Relaxed structures from a DFT study of these cases:
- a 2-atom Mn cluster on bare β-Si3N4(0001)
- a single Mn adatom on bare β-Si3N4(0001)
- a 3-atom Mn cluster on bare β-Si3N4(0001)
- a 4-atom Mn cluster on bare β-Si3N4(0001)
- a 5-atom Mn cluster on bare β-Si3N4(0001)
- a 6-atom Mn cluster on bare β-Si3N4(0001)

They can include metastable forms and reference structures, such as a clean host or a free molecule. Learned potentials proposed many of the starting structures, and made any amorphous part.

A slab (H18MnN60Si45, net moment 3 μB), relaxed in r2SCAN+rVV10 with the first 60 atoms held:
124
Lattice="13.1581 0 0 -6.5791 11.3953 0 0 0 25.8" pbc="T T F"
H 10.907 0.976 2
H 6.859 1.36 2
H 1.971 1.461 2
H 4.328 4.775 2
H 0.28 5.159 2
H 8.55 5.26 2
H -2.251 8.573 2
H 6.859 8.957 2
H 1.971 9.058 2
H 4.547 1.866 2.36
H -0.658 2.726 2.36
H 9.269 3.005 2.36
H -2.032 5.664 2.36
H 5.922 6.525 2.36
H 2.69 6.803 2.36
H 4.547 9.463 2.36
H -0.657 10.323 2.36
H -3.889 10.601 2.36
N 8.772 0 3.197
Si 10.487 0.212 3.197
Si 7.731 1.379 3.197
Si 1.52 2.207 3.197
N -0.204 2.392 3.197
N 4.609 2.426 3.197
N 8.752 2.779 3.197
N 2.193 3.798 3.197
Si 3.908 4.011 3.197
Si 1.152 5.177 3.197
Si 8.099 6.006 3.197
N -1.97 6.225 3.197
N 6.376 6.19 3.197
N 2.173 6.577 3.197
N -4.386 7.597 3.197
Si -2.672 7.809 3.197
Si 7.731 8.975 3.197
Si 1.52 9.804 3.197
N -0.204 9.989 3.197
N 4.609 10.023 3.197
N -4.406 10.375 3.197
N 4.386 0 4.649
N 10.985 1.02 4.649
N 1.97 1.372 4.649
N 6.782 1.406 4.649
Si 5.059 1.591 4.649
Si -1.152 2.42 4.649
Si 9.251 3.586 4.649
N -2.193 3.798 4.649
N 4.406 4.818 4.649
N 0.203 5.205 4.649
N 8.549 5.171 4.649
Si -1.52 5.39 4.649
Si 5.427 6.218 4.649
Si 2.672 7.384 4.649
N 4.386 7.597 4.649
N -2.173 8.617 4.649
N 1.97 8.969 4.649
N 6.782 9.003 4.649
Si 5.059 9.188 4.649
Si -1.152 10.017 4.649
Si -3.908 11.183 4.649
Si 7.76 1.381 6.046
Si 10.507 0.181 6.071
Si 1.494 2.216 6.071
N -0.237 2.346 6.119
N 4.653 2.424 6.111
N 8.738 2.807 6.116
N 2.182 3.804 6.103
Si 3.911 3.996 6.092
Si 1.161 5.206 6.078
Si 8.084 6.018 6.091
N -1.914 6.209 6.123
N 6.359 6.175 6.102
N 2.152 6.627 6.116
N -4.369 7.607 6.109
Si -2.644 7.782 6.079
Si 7.754 8.996 6.07
Si 1.485 9.793 6.075
N -0.236 9.952 6.118
N 4.669 10.019 6.121
N -4.422 10.424 6.116
N 2.205 11.379 6.105
N 6.816 1.235 7.489
N 2.064 1.463 7.539
N 4.297 4.858 7.521
N 8.641 5.256 7.526
N 6.824 8.897 7.546
N 4.384 0.024 7.629
N 10.866 1.043 7.558
Si 5.1 1.593 7.606
Si -1.166 2.398 7.647
Si 9.224 3.638 7.616
N 0.235 5.103 7.559
Si 5.402 6.201 7.591
Si 2.679 7.394 7.642
N 4.398 7.602 7.61
N -2.248 8.637 7.554
N 2.03 9.032 7.551
Si 5.101 9.171 7.637
Si -1.174 10.018 7.645
Si -3.915 11.218 7.637
N 10.945 3.775 7.65
Si -1.503 5.37 7.656
Si 7.919 1.4 8.742
Si 1.355 2.375 8.777
Si 1.405 5.227 8.793
Si -2.722 7.581 8.8
Si -5.18 9.058 8.777
Si 1.343 9.941 8.797
Si 3.896 11.352 8.792
N -0.226 2.335 9.034
N 4.956 2.586 8.975
N 8.446 2.917 8.995
Si 4.009 3.983 9.016
N 6.388 5.971 8.954
Si 8.062 5.988 9.018
N -1.94 6.206 9.044
N 2.174 6.611 9.037
N -0.234 10.01 9.049
N -4.426 10.447 9.034
N 4.671 9.983 9.05
N 8.793 0.003 9.257
N 2.233 3.773 9.253
N -4.386 7.615 9.258
Mn 6.506 3.99 9.431

A slab (H18MnN60Si45, net moment 3 μB), relaxed in PBEsol with the first 60 atoms held:
124
Lattice="13.1581 0 0 -6.5791 11.3953 0 0 0 25.8" pbc="T T F"
H 10.907 0.976 2
H 6.859 1.36 2
H 1.971 1.461 2
H 4.328 4.775 2
H 0.28 5.159 2
H 8.55 5.26 2
H -2.251 8.573 2
H 6.859 8.957 2
H 1.971 9.058 2
H 4.547 1.866 2.36
H -0.658 2.726 2.36
H 9.269 3.005 2.36
H -2.032 5.664 2.36
H 5.922 6.525 2.36
H 2.69 6.803 2.36
H 4.547 9.463 2.36
H -0.657 10.323 2.36
H -3.889 10.601 2.36
N 8.772 0 3.197
Si 10.487 0.212 3.197
Si 7.731 1.379 3.197
Si 1.52 2.207 3.197
N -0.204 2.392 3.197
N 4.609 2.426 3.197
N 8.752 2.779 3.197
N 2.193 3.798 3.197
Si 3.908 4.011 3.197
Si 1.152 5.177 3.197
Si 8.099 6.006 3.197
N -1.97 6.225 3.197
N 6.376 6.19 3.197
N 2.173 6.577 3.197
N -4.386 7.597 3.197
Si -2.672 7.809 3.197
Si 7.731 8.975 3.197
Si 1.52 9.804 3.197
N -0.204 9.989 3.197
N 4.609 10.023 3.197
N -4.406 10.375 3.197
N 4.386 0 4.649
N 10.985 1.02 4.649
N 1.97 1.372 4.649
N 6.782 1.406 4.649
Si 5.059 1.591 4.649
Si -1.152 2.42 4.649
Si 9.251 3.586 4.649
N -2.193 3.798 4.649
N 4.406 4.818 4.649
N 0.203 5.205 4.649
N 8.549 5.171 4.649
Si -1.52 5.39 4.649
Si 5.427 6.218 4.649
Si 2.672 7.384 4.649
N 4.386 7.597 4.649
N -2.173 8.617 4.649
N 1.97 8.969 4.649
N 6.782 9.003 4.649
Si 5.059 9.188 4.649
Si -1.152 10.017 4.649
Si -3.908 11.183 4.649
Si 10.51 0.19 6.081
Si 7.762 1.376 6.054
Si 1.497 2.208 6.081
N -0.236 2.343 6.126
N 4.651 2.425 6.116
N 8.739 2.805 6.122
N 2.177 3.801 6.116
Si 3.905 3.997 6.094
Si 1.155 5.205 6.088
Si 8.09 6.02 6.097
N -1.907 6.21 6.133
N 6.362 6.18 6.104
N 2.145 6.631 6.123
N -4.367 7.61 6.121
Si -2.639 7.785 6.09
Si 7.749 8.995 6.079
Si 1.487 9.791 6.084
N -0.238 9.945 6.127
N 4.674 10.025 6.126
N -4.426 10.424 6.122
N 2.21 11.376 6.115
N 6.811 1.214 7.489
N 4.286 4.873 7.516
N 8.653 5.259 7.53
N 4.384 0.021 7.645
N 10.869 1.06 7.571
N 2.081 1.456 7.55
Si 5.102 1.592 7.61
Si 9.222 3.631 7.625
N 0.239 5.098 7.58
Si 5.392 6.213 7.582
N 4.388 7.612 7.612
N -2.254 8.637 7.574
N 6.81 8.884 7.556
N 2.031 9.037 7.567
Si 5.088 9.184 7.647
Si -3.914 11.199 7.65
Si -1.147 2.409 7.661
N 10.947 3.775 7.667
Si -1.505 5.373 7.675
Si 2.67 7.393 7.655
Si -1.167 10.016 7.664
Si 7.881 1.427 8.772
Si 1.389 2.393 8.788
Si 1.437 5.215 8.804
Si -2.745 7.564 8.814
Si -5.183 9.027 8.788
Si 1.342 9.965 8.81
Si 3.877 11.363 8.801
N 5.019 2.597 8.983
N 8.406 2.958 9.013
Si 4.075 4.001 9.025
Si 8.041 5.941 9.031
N 6.359 5.966 8.962
N -0.201 2.368 9.056
N -1.948 6.191 9.08
N 2.189 6.615 9.07
N -0.241 10.018 9.084
N 4.653 9.985 9.074
N -4.414 10.416 9.056
N 8.78 0.031 9.293
N 2.292 3.776 9.293
N 8.748 7.575 9.301
Mn 6.492 4.048 9.449

A slab (H18MnN60Si45, net moment 3 μB), relaxed in rev-vdW-DF2 with the first 60 atoms held:
124
Lattice="13.1581 0 0 -6.5791 11.3953 0 0 0 25.8" pbc="T T F"
H 10.907 0.976 2
H 6.859 1.36 2
H 1.971 1.461 2
H 4.328 4.775 2
H 0.28 5.159 2
H 8.55 5.26 2
H -2.251 8.573 2
H 6.859 8.957 2
H 1.971 9.058 2
H 4.547 1.866 2.36
H -0.658 2.726 2.36
H 9.269 3.005 2.36
H -2.032 5.664 2.36
H 5.922 6.525 2.36
H 2.69 6.803 2.36
H 4.547 9.463 2.36
H -0.657 10.323 2.36
H -3.889 10.601 2.36
N 8.772 0 3.197
Si 10.487 0.212 3.197
Si 7.731 1.379 3.197
Si 1.52 2.207 3.197
N -0.204 2.392 3.197
N 4.609 2.426 3.197
N 8.752 2.779 3.197
N 2.193 3.798 3.197
Si 3.908 4.011 3.197
Si 1.152 5.177 3.197
Si 8.099 6.006 3.197
N -1.97 6.225 3.197
N 6.376 6.19 3.197
N 2.173 6.577 3.197
N -4.386 7.597 3.197
Si -2.672 7.809 3.197
Si 7.731 8.975 3.197
Si 1.52 9.804 3.197
N -0.204 9.989 3.197
N 4.609 10.023 3.197
N -4.406 10.375 3.197
N 4.386 0 4.649
N 10.985 1.02 4.649
N 1.97 1.372 4.649
N 6.782 1.406 4.649
Si 5.059 1.591 4.649
Si -1.152 2.42 4.649
Si 9.251 3.586 4.649
N -2.193 3.798 4.649
N 4.406 4.818 4.649
N 0.203 5.205 4.649
N 8.549 5.171 4.649
Si -1.52 5.39 4.649
Si 5.427 6.218 4.649
Si 2.672 7.384 4.649
N 4.386 7.597 4.649
N -2.173 8.617 4.649
N 1.97 8.969 4.649
N 6.782 9.003 4.649
Si 5.059 9.188 4.649
Si -1.152 10.017 4.649
Si -3.908 11.183 4.649
Si 10.51 0.188 6.087
Si 7.759 1.379 6.061
Si 1.496 2.209 6.086
N -0.239 2.344 6.132
N 4.654 2.424 6.123
N 8.738 2.809 6.128
N 2.179 3.802 6.115
Si 3.909 3.997 6.102
Si 1.156 5.205 6.093
Si 8.088 6.016 6.104
N -1.908 6.209 6.138
N 6.359 6.177 6.112
N 2.146 6.631 6.129
N -4.368 7.609 6.121
Si -2.64 7.785 6.096
Si 7.749 8.996 6.085
Si 1.487 9.792 6.089
N -0.239 9.946 6.132
N 4.674 10.022 6.132
N -4.425 10.427 6.129
N 2.208 11.378 6.115
N 6.815 1.221 7.506
N 4.288 4.865 7.535
N 8.644 5.261 7.548
N 10.87 1.049 7.583
N 2.072 1.461 7.563
Si 5.104 1.594 7.623
Si 9.219 3.633 7.638
N 0.24 5.102 7.588
Si 5.393 6.208 7.596
N 4.389 7.61 7.62
N -2.251 8.633 7.584
N 6.818 8.89 7.568
N 2.025 9.037 7.577
N 4.383 0.021 7.651
Si -1.155 2.402 7.671
N 10.946 3.775 7.673
Si -1.502 5.373 7.683
Si 2.668 7.396 7.664
Si 5.094 9.181 7.657
Si -1.17 10.014 7.671
Si -3.917 11.207 7.66
Si 7.884 1.417 8.799
Si 1.38 2.375 8.823
Si 1.413 5.225 8.839
Si -2.727 7.578 8.848
Si -5.194 9.041 8.823
Si 1.345 9.941 8.846
Si 3.894 11.367 8.838
N 4.995 2.587 9.005
N 8.426 2.943 9.033
N 6.363 5.982 8.982
N -0.214 2.36 9.074
Si 4.058 3.998 9.052
Si 8.046 5.952 9.058
N -1.943 6.192 9.094
N 2.187 6.619 9.084
N -0.243 10.019 9.097
N 4.659 9.978 9.091
N -4.415 10.43 9.074
N 8.786 0.018 9.308
N 2.271 3.777 9.309
N 8.757 7.589 9.314
Mn 6.482 4.051 9.505

A slab (H18Mn2N60Si45), relaxed in r2SCAN+rVV10 with the first 60 atoms held:
125
Lattice="13.1581 0 0 -6.5791 11.3953 0 0 0 25.8" pbc="T T F"
H 10.907 0.976 2
H 6.859 1.36 2
H 1.971 1.461 2
H 4.328 4.775 2
H 0.28 5.159 2
H 8.55 5.26 2
H -2.251 8.573 2
H 6.859 8.957 2
H 1.971 9.058 2
H 4.547 1.866 2.36
H -0.658 2.726 2.36
H 9.269 3.005 2.36
H -2.032 5.664 2.36
H 5.922 6.525 2.36
H 2.69 6.803 2.36
H 4.547 9.463 2.36
H -0.657 10.323 2.36
H -3.889 10.601 2.36
N 8.772 0 3.197
Si 10.487 0.212 3.197
Si 7.731 1.379 3.197
Si 1.52 2.207 3.197
N -0.204 2.392 3.197
N 4.609 2.426 3.197
N 8.752 2.779 3.197
N 2.193 3.798 3.197
Si 3.908 4.011 3.197
Si 1.152 5.177 3.197
Si 8.099 6.006 3.197
N -1.97 6.225 3.197
N 6.376 6.19 3.197
N 2.173 6.577 3.197
N -4.386 7.597 3.197
Si -2.672 7.809 3.197
Si 7.731 8.975 3.197
Si 1.52 9.804 3.197
N -0.204 9.989 3.197
N 4.609 10.023 3.197
N -4.406 10.375 3.197
N 4.386 0 4.649
N 10.985 1.02 4.649
N 1.97 1.372 4.649
N 6.782 1.406 4.649
Si 5.059 1.591 4.649
Si -1.152 2.42 4.649
Si 9.251 3.586 4.649
N -2.193 3.798 4.649
N 4.406 4.818 4.649
N 0.203 5.205 4.649
N 8.549 5.171 4.649
Si -1.52 5.39 4.649
Si 5.427 6.218 4.649
Si 2.672 7.384 4.649
N 4.386 7.597 4.649
N -2.173 8.617 4.649
N 1.97 8.969 4.649
N 6.782 9.003 4.649
Si 5.059 9.188 4.649
Si -1.152 10.017 4.649
Si -3.908 11.183 4.649
Si 10.471 0.183 6.039
Si 7.745 1.422 6.073
Si 1.497 2.196 6.107
N -0.235 2.345 6.124
N 4.661 2.432 6.106
N 8.741 2.832 6.123
N 2.193 3.797 6.111
Si 3.916 3.992 6.075
Si 1.164 5.193 6.075
Si 8.057 5.992 6.086
N -1.937 6.204 6.113
N 6.33 6.155 6.128
N 2.151 6.626 6.12
N 8.756 7.58 6.127
Si -2.673 7.773 6.066
Si 7.738 8.992 6.113
Si 1.484 9.799 6.071
N -0.229 9.931 6.113
N 4.632 10.018 6.114
N -4.395 10.382 6.081
N 2.17 11.392 6.111
N 4.437 0.006 7.529
N 10.794 1.073 7.483
N 2.039 1.399 7.524
N 6.809 1.359 7.543
N 0.222 5.087 7.542
N -2.273 8.625 7.524
Si -3.841 11.203 7.517
Si 5.075 1.594 7.614
Si -1.167 2.351 7.633
N 4.301 4.819 7.567
N 8.596 5.232 7.567
Si -1.501 5.38 7.644
Si 2.658 7.403 7.65
N 4.378 7.621 7.636
N 6.828 9.018 7.588
N 2.026 9.056 7.571
Si 5.104 9.188 7.619
Si -1.187 9.977 7.615
Si 9.266 3.615 7.658
N -2.162 3.774 7.658
Si 5.394 6.199 7.662
Si 10.308 0.037 8.706
Si 7.906 1.494 8.808
Si 3.787 3.739 8.788
Si 1.38 5.216 8.771
Si 7.915 6.202 8.805
Si -2.767 7.583 8.774
Si 1.263 9.939 8.796
N -4.228 10.358 8.931
N -0.249 1.881 9.001
N 4.601 2.369 9.037
N -1.949 6.225 9.022
N 6.332 6.172 9.046
N 2.143 6.604 9.03
N 4.716 10.175 9
Si 1.453 2.033 9.092
N 8.789 2.801 9.065
Si 7.739 9.149 9.126
N -0.311 9.954 9.058
N 2.122 3.747 9.239
N 8.751 7.626 9.287
N 2.111 11.39 9.267
Mn 6.41 11.232 9.677
Mn 2.346 0.213 10.435

A slab (H18Mn2N60Si45), relaxed in PBEsol with the first 60 atoms held:
125
Lattice="13.1581 0 0 -6.5791 11.3953 0 0 0 25.8" pbc="T T F"
H 10.907 0.976 2
H 6.859 1.36 2
H 1.971 1.461 2
H 4.328 4.775 2
H 0.28 5.159 2
H 8.55 5.26 2
H -2.251 8.573 2
H 6.859 8.957 2
H 1.971 9.058 2
H 4.547 1.866 2.36
H -0.658 2.726 2.36
H 9.269 3.005 2.36
H -2.032 5.664 2.36
H 5.922 6.525 2.36
H 2.69 6.803 2.36
H 4.547 9.463 2.36
H -0.657 10.323 2.36
H -3.889 10.601 2.36
N 8.772 0 3.197
Si 10.487 0.212 3.197
Si 7.731 1.379 3.197
Si 1.52 2.207 3.197
N -0.204 2.392 3.197
N 4.609 2.426 3.197
N 8.752 2.779 3.197
N 2.193 3.798 3.197
Si 3.908 4.011 3.197
Si 1.152 5.177 3.197
Si 8.099 6.006 3.197
N -1.97 6.225 3.197
N 6.376 6.19 3.197
N 2.173 6.577 3.197
N -4.386 7.597 3.197
Si -2.672 7.809 3.197
Si 7.731 8.975 3.197
Si 1.52 9.804 3.197
N -0.204 9.989 3.197
N 4.609 10.023 3.197
N -4.406 10.375 3.197
N 4.386 0 4.649
N 10.985 1.02 4.649
N 1.97 1.372 4.649
N 6.782 1.406 4.649
Si 5.059 1.591 4.649
Si -1.152 2.42 4.649
Si 9.251 3.586 4.649
N -2.193 3.798 4.649
N 4.406 4.818 4.649
N 0.203 5.205 4.649
N 8.549 5.171 4.649
Si -1.52 5.39 4.649
Si 5.427 6.218 4.649
Si 2.672 7.384 4.649
N 4.386 7.597 4.649
N -2.173 8.617 4.649
N 1.97 8.969 4.649
N 6.782 9.003 4.649
Si 5.059 9.188 4.649
Si -1.152 10.017 4.649
Si -3.908 11.183 4.649
Si 10.469 0.195 6.079
Si 7.746 1.416 6.081
Si 1.502 2.204 6.103
N -0.227 2.36 6.123
N 4.665 2.431 6.116
N 8.733 2.84 6.129
N 2.199 3.801 6.132
Si 3.924 3.995 6.085
Si 1.16 5.194 6.083
Si 8.061 5.989 6.092
N -1.927 6.219 6.121
N 6.333 6.155 6.134
N 2.15 6.622 6.123
N 8.758 7.582 6.14
Si -2.672 7.786 6.076
Si 7.735 8.987 6.113
Si 1.499 9.795 6.081
N -0.224 9.922 6.114
N 4.63 10.021 6.109
N -4.391 10.38 6.098
N 2.166 11.392 6.113
N 4.458 0.006 7.548
N 10.794 1.097 7.494
N 2.062 1.399 7.517
N -2.294 8.665 7.538
Si -3.81 11.221 7.511
N 6.819 1.357 7.56
Si 5.092 1.605 7.635
Si -1.189 2.373 7.61
N 4.311 4.822 7.58
N 0.215 5.077 7.556
N 8.602 5.239 7.579
N 4.381 7.615 7.636
N 2.047 9.04 7.571
N 6.816 9.021 7.589
Si 5.07 9.2 7.612
Si -1.144 9.983 7.63
Si 9.259 3.605 7.671
N -2.171 3.799 7.666
Si -1.509 5.399 7.657
Si 5.401 6.207 7.671
Si 2.66 7.387 7.657
Si 7.939 1.476 8.825
Si 3.793 3.735 8.8
Si 1.39 5.179 8.779
Si 7.919 6.217 8.809
Si -2.769 7.605 8.784
Si 1.325 9.985 8.787
Si 10.45 0.239 8.97
N -0.23 1.928 8.984
N 2.184 6.557 9.047
N 4.733 10.185 8.968
N -4.226 10.373 8.972
Si 1.481 1.994 9.075
N 4.613 2.368 9.066
N 8.787 2.818 9.095
N -1.96 6.237 9.05
N 6.331 6.214 9.075
Si 7.712 9.146 9.09
N -0.261 9.945 9.065
N 8.732 0.011 9.313
N 2.124 3.701 9.282
N -4.417 7.661 9.306
Mn 12.69 0.057 9.595
Mn -4.782 11.361 10.355

A slab (H18Mn2N60Si45), relaxed in rev-vdW-DF2 with the first 60 atoms held:
125
Lattice="13.1581 0 0 -6.5791 11.3953 0 0 0 25.8" pbc="T T F"
H 10.907 0.976 2
H 6.859 1.36 2
H 1.971 1.461 2
H 4.328 4.775 2
H 0.28 5.159 2
H 8.55 5.26 2
H -2.251 8.573 2
H 6.859 8.957 2
H 1.971 9.058 2
H 4.547 1.866 2.36
H -0.658 2.726 2.36
H 9.269 3.005 2.36
H -2.032 5.664 2.36
H 5.922 6.525 2.36
H 2.69 6.803 2.36
H 4.547 9.463 2.36
H -0.657 10.323 2.36
H -3.889 10.601 2.36
N 8.772 0 3.197
Si 10.487 0.212 3.197
Si 7.731 1.379 3.197
Si 1.52 2.207 3.197
N -0.204 2.392 3.197
N 4.609 2.426 3.197
N 8.752 2.779 3.197
N 2.193 3.798 3.197
Si 3.908 4.011 3.197
Si 1.152 5.177 3.197
Si 8.099 6.006 3.197
N -1.97 6.225 3.197
N 6.376 6.19 3.197
N 2.173 6.577 3.197
N -4.386 7.597 3.197
Si -2.672 7.809 3.197
Si 7.731 8.975 3.197
Si 1.52 9.804 3.197
N -0.204 9.989 3.197
N 4.609 10.023 3.197
N -4.406 10.375 3.197
N 4.386 0 4.649
N 10.985 1.02 4.649
N 1.97 1.372 4.649
N 6.782 1.406 4.649
Si 5.059 1.591 4.649
Si -1.152 2.42 4.649
Si 9.251 3.586 4.649
N -2.193 3.798 4.649
N 4.406 4.818 4.649
N 0.203 5.205 4.649
N 8.549 5.171 4.649
Si -1.52 5.39 4.649
Si 5.427 6.218 4.649
Si 2.672 7.384 4.649
N 4.386 7.597 4.649
N -2.173 8.617 4.649
N 1.97 8.969 4.649
N 6.782 9.003 4.649
Si 5.059 9.188 4.649
Si -1.152 10.017 4.649
Si -3.908 11.183 4.649
Si 10.47 0.188 6.059
Si 7.741 1.422 6.088
Si 1.502 2.196 6.117
N -0.233 2.346 6.132
N 4.664 2.43 6.12
N 8.74 2.836 6.136
N 2.195 3.799 6.124
Si 3.92 3.995 6.09
Si 1.16 5.193 6.088
Si 8.06 5.987 6.1
N -1.93 6.208 6.126
N 6.329 6.152 6.14
N 2.15 6.627 6.132
N 8.76 7.578 6.136
Si -2.671 7.78 6.081
Si 7.735 8.986 6.121
Si 1.489 9.796 6.085
N -0.23 9.927 6.125
N 4.634 10.019 6.123
N -4.399 10.385 6.098
N 2.167 11.393 6.12
N 10.792 1.083 7.503
N 2.046 1.41 7.547
Si -3.844 11.208 7.543
N 4.438 0.005 7.556
N 6.813 1.357 7.572
Si 5.076 1.6 7.643
Si -1.165 2.356 7.643
N 4.298 4.824 7.591
N 0.222 5.084 7.565
N 8.598 5.234 7.591
N -2.283 8.639 7.55
N 6.825 8.993 7.596
N 2.039 9.056 7.588
Si 5.102 9.191 7.631
Si -1.172 9.979 7.639
Si 9.263 3.61 7.681
N -2.162 3.781 7.679
Si -1.503 5.391 7.667
Si 5.4 6.199 7.684
Si 2.656 7.399 7.67
N 4.379 7.619 7.654
Si 10.365 0.085 8.799
Si 3.793 3.751 8.833
Si 1.371 5.218 8.814
Si 7.918 6.195 8.85
Si -2.767 7.598 8.818
Si 1.29 9.935 8.838
Si 7.907 1.489 8.858
N -0.25 1.87 9.022
N 4.756 10.177 9.029
N -4.262 10.377 8.984
Si 1.462 2.021 9.126
N 4.599 2.365 9.082
N 8.806 2.801 9.11
N -1.952 6.225 9.064
N 6.324 6.181 9.092
N 2.153 6.607 9.073
N -0.297 9.962 9.093
Si 7.691 9.146 9.154
N 2.118 3.742 9.289
N 8.742 7.638 9.332
N 2.138 11.39 9.32
Mn 6.415 11.265 9.7
Mn 2.169 0.167 10.468

A slab (H18Mn3N60Si45, net moment 5 μB), relaxed in r2SCAN+rVV10 with the first 60 atoms held:
126
Lattice="13.1581 0 0 -6.5791 11.3953 0 0 0 25.8" pbc="T T F"
H 10.907 0.976 2
H 6.859 1.36 2
H 1.971 1.461 2
H 4.328 4.775 2
H 0.28 5.159 2
H 8.55 5.26 2
H -2.251 8.573 2
H 6.859 8.957 2
H 1.971 9.058 2
H 4.547 1.866 2.36
H -0.658 2.726 2.36
H 9.269 3.005 2.36
H -2.032 5.664 2.36
H 5.922 6.525 2.36
H 2.69 6.803 2.36
H 4.547 9.463 2.36
H -0.657 10.323 2.36
H -3.889 10.601 2.36
N 8.772 0 3.197
Si 10.487 0.212 3.197
Si 7.731 1.379 3.197
Si 1.52 2.207 3.197
N -0.204 2.392 3.197
N 4.609 2.426 3.197
N 8.752 2.779 3.197
N 2.193 3.798 3.197
Si 3.908 4.011 3.197
Si 1.152 5.177 3.197
Si 8.099 6.006 3.197
N -1.97 6.225 3.197
N 6.376 6.19 3.197
N 2.173 6.577 3.197
N -4.386 7.597 3.197
Si -2.672 7.809 3.197
Si 7.731 8.975 3.197
Si 1.52 9.804 3.197
N -0.204 9.989 3.197
N 4.609 10.023 3.197
N -4.406 10.375 3.197
N 4.386 0 4.649
N 10.985 1.02 4.649
N 1.97 1.372 4.649
N 6.782 1.406 4.649
Si 5.059 1.591 4.649
Si -1.152 2.42 4.649
Si 9.251 3.586 4.649
N -2.193 3.798 4.649
N 4.406 4.818 4.649
N 0.203 5.205 4.649
N 8.549 5.171 4.649
Si -1.52 5.39 4.649
Si 5.427 6.218 4.649
Si 2.672 7.384 4.649
N 4.386 7.597 4.649
N -2.173 8.617 4.649
N 1.97 8.969 4.649
N 6.782 9.003 4.649
Si 5.059 9.188 4.649
Si -1.152 10.017 4.649
Si -3.908 11.183 4.649
N 8.77 0.01 6.124
Si 10.502 0.196 6.105
Si 7.747 1.411 6.075
Si 1.494 2.202 6.102
N -0.225 2.386 6.103
N 4.658 2.413 6.119
N 8.735 2.829 6.117
N 2.2 3.794 6.128
Si 3.926 3.979 6.074
Si 1.165 5.193 6.071
Si 8.063 6.006 6.073
N -1.924 6.227 6.108
N 6.341 6.154 6.117
N 2.152 6.615 6.109
N 8.768 7.592 6.123
Si -2.663 7.789 6.07
Si 7.741 8.995 6.095
Si 1.501 9.81 6.071
N -0.224 9.949 6.108
N 4.627 10.009 6.105
N -4.402 10.397 6.103
N 0.227 5.114 7.54
N -2.265 8.641 7.541
N 2.046 9.043 7.541
N 6.802 8.974 7.545
N 10.954 1.02 7.554
N 1.98 1.393 7.559
N 6.831 1.351 7.56
Si 5.1 1.579 7.639
Si -1.202 2.447 7.563
Si 9.234 3.628 7.637
N 10.944 3.829 7.573
N 4.338 4.8 7.558
N 8.573 5.244 7.554
Si -1.5 5.4 7.629
Si 5.4 6.188 7.639
Si 2.653 7.401 7.631
N 4.373 7.571 7.58
Si 5.06 9.141 7.57
Si -1.148 9.991 7.631
Si -3.865 11.201 7.566
N -2.162 11.392 7.58
Si 7.994 1.457 8.796
Si 3.844 3.752 8.797
Si 1.389 5.227 8.769
Si 7.903 6.184 8.797
Si -2.756 7.579 8.768
Si 1.374 10.002 8.769
Si 1.426 2.168 9.03
N -0.235 2.457 8.966
N 8.781 2.832 9.049
N -1.953 6.215 9.028
N 2.173 6.602 9.028
Si 7.723 9.07 9.024
N -0.211 9.982 9.025
N 4.608 9.979 8.989
N -4.333 10.364 8.986
Si 10.604 0.194 9.067
N 4.605 2.36 9.052
N 6.319 6.203 9.052
N 8.81 0.014 9.267
N 2.186 3.78 9.264
N 8.75 7.612 9.266
Mn -0.727 1.304 10.43
Mn 5.891 10.1 10.401
Mn 1.839 0.081 10.503
